Crystal; Case; Method; Remark; Formation energy from the H-passivated site (charge +1) [eV]; Formation energy from the H-passivated site (charge 0) [eV]; Formation energy from the H-passivated site (charge -1) [eV]
a Si dangling bond (backed by two C and one O) near the interface of SiO2 on 3C-SiC(001); 0.8 Å into the 3C-SiC from interface 1, Fermi level at the VBM of 3C-SiC, against H2 molecules; HISS; "one site in one model; not checked against measurements"; -0.71; 1.29; 4.43